At the r2SCAN meta-GGA level, SnZn5Ru6 in #65 (on the lattice of Ru6Al5Sn) shows a ⟨dNN⟩ of 2.570 Å and a first-shell ⟨d⟩ at the Zn site of 2.703 Å.
According to DFT (PBEsol), BiSm2O2 in #139 (on the lattice of La2BiO2) has a ⟨dNN⟩ of 2.579 Å and a ⟨dNN⟩ (Sm site, 4-fold coordination) of 2.288 Å.
At the r2SCAN meta-GGA level, Co3Pt5 in Pmm2 (on the lattice of Co3Ni5) shows a ⟨dNN⟩ of 2.340 Å and a ⟨dNN⟩ (Pt site, 12-fold coordination) of 2.508 Å.
According to r2SCAN meta-GGA, Ni4Ta3 in #139 (+2% uniaxial strain along [100], other dimensions held) has a ⟨dNN⟩ of 2.594 Å, a smallest first-neighbour distance of tantalum of 2.593 Å and a maximum distance from Ta to its first-shell neighbors of 3.207 Å.
At the r2SCAN meta-GGA level, MoWPt4 in C2/m (+1.6% biaxial strain in the (100) plane, other dimensions held) shows a ⟨dNN⟩ of 2.758 Å, a smallest first-neighbour distance of platinum of 2.741 Å and a maximum distance from Pt to its first-shell neighbors of 2.864 Å.
At the r2SCAN meta-GGA level, Ru2Ba2O7 in #227 (on the lattice of Ca2Ru2O7) shows a ⟨dNN⟩ of 1.990 Å and a ⟨dNN⟩ (Ba site, 2-fold coordination) of 2.204 Å.
At the DFT (PBEsol) level, Gd2Sn2O7 in Fd-3m (+3.6% shear strain between [110] and [001]) shows a ⟨dNN⟩ of 2.110 Å, a smallest first-neighbour distance of oxygen of 2.040 Å and a maximum distance from O to its first-shell neighbors of 2.284 Å.
According to DFT (PBEsol), Cu3NbV2 in #123 (on the lattice of V2NbIr3) has a ⟨dNN⟩ of 2.654 Å and a ⟨dNN⟩ (Cu site, 12-fold coordination) of 2.716 Å.
According to HSE06 hybrid DFT, GaAl3Se6 in #8 (+3% biaxial strain in the (001) plane, other dimensions held) has a ⟨dNN⟩ of 2.387 Å, a smallest first-neighbour distance of selenium of 2.349 Å and a maximum distance from Se to its first-shell neighbors of 2.490 Å.
At the r2SCAN meta-GGA level, SnCdPb2Se2S2 in #6 (remark: doubtful: the cell may not be fully relaxed) shows a ⟨dNN⟩ of 2.872 Å, a smallest first-neighbour distance of lead of 2.908 Å and a maximum distance from Pb to its first-shell neighbors of 3.165 Å.
According to DFT (PBEsol), Cd4Al2Sr3 in #12 (on the lattice of Sr3Al2Sn4) has a ⟨dNN⟩ of 2.952 Å and a ⟨dNN⟩ (Cd site, 3-fold coordination) of 2.824 Å.
At the r2SCAN meta-GGA level, ScSe2 in #28 (on the lattice of LaSe2) shows a ⟨dNN⟩ of 2.649 Å and a ⟨dNN⟩ (Sc site, 9-fold coordination) of 3.220 Å.
According to r2SCAN meta-GGA, L12 Ir3Hf has a ⟨dNN⟩ of 2.787 Å, a cell length a of 3.942 Å and a ⟨dNN⟩ (Hf site, 12-fold coordination) of 2.787 Å. Experimentally, it has a = 3.935 Å (L1_2).
According to HSE06+D3, CH4N2Se in #14 (on the lattice of CH4N2S) has a ⟨dNN⟩ of 1.159 Å and a first-shell ⟨d⟩ at the Se site of 1.779 Å.
At the DFT (PBEsol) level, PtRh5 in #123 (on the lattice of Rh5Co) shows a ⟨dNN⟩ of 2.615 Å and a ⟨dNN⟩ (Pt site, 12-fold coordination) of 2.672 Å.
At the r2SCAN meta-GGA level, Pd2AgY3Si2Ge in #38 (+3% uniaxial strain along [100], other dimensions held) shows a ⟨dNN⟩ of 2.728 Å, a smallest first-neighbour distance of silver of 2.749 Å and a maximum distance from Ag to its first-shell neighbors of 3.304 Å.
At the DFT (PBEsol) level, MnPt4CoNi3 in Imm2 (+3% biaxial strain in the (001) plane, other dimensions held) shows a ⟨dNN⟩ of 2.590 Å, a smallest first-neighbour distance of nickel of 2.476 Å and a maximum distance from Ni to its first-shell neighbors of 2.819 Å.
At the r2SCAN meta-GGA level, IrLa6O12 in #148 (+3% biaxial strain in the (0001) plane, other dimensions held) shows a ⟨dNN⟩ of 2.233 Å, a smallest first-neighbour distance of lanthanum of 2.378 Å and a maximum distance from La to its first-shell neighbors of 2.884 Å.
According to DFT (PBEsol), Mn2CoFe3 in #12 (+1.6% biaxial strain in the (001) plane, other dimensions held) (remark: doubtful) has a ⟨dNN⟩ of 2.439 Å, a smallest first-neighbour distance of iron of 2.443 Å and a maximum distance from Fe to its first-shell neighbors of 2.514 Å.
At the r2SCAN meta-GGA level, In2Zn2As2SeS in #6 (+3.38% shear strain between [100] and [010]) shows a ⟨dNN⟩ of 2.479 Å, a smallest first-neighbour distance of zinc of 2.420 Å and a maximum distance from Zn to its first-shell neighbors of 2.584 Å.
According to r2SCAN meta-GGA, Al3Au3Zr2Sc in #38 (on the lattice of ScZr2Cu3Al3) has a ⟨dNN⟩ of 2.612 Å and a ⟨dNN⟩ (Au site, 9-fold coordination) of 2.680 Å.
According to HSE06 hybrid DFT, Be3Zn3S4Te2 in P3m1 (+1.5% biaxial strain in the (0001) plane, other dimensions held) has a ⟨dNN⟩ of 2.272 Å, a smallest first-neighbour distance of zinc of 2.352 Å and a maximum distance from Zn to its first-shell neighbors of 2.656 Å.
At the DFT (PBEsol) level, Ga4V in #229 (on the lattice of MnGa4) shows a ⟨dNN⟩ of 2.397 Å and a ⟨dNN⟩ (V site, 8-fold coordination) of 2.397 Å.
At the HSE06 hybrid DFT level, Pb2ZnMg3S4Se2 in #1 (+1.5% biaxial strain in the (001) plane, other dimensions held) shows a ⟨dNN⟩ of 2.521 Å, a smallest first-neighbour distance of magnesium of 2.446 Å and a maximum distance from Mg to its first-shell neighbors of 2.652 Å.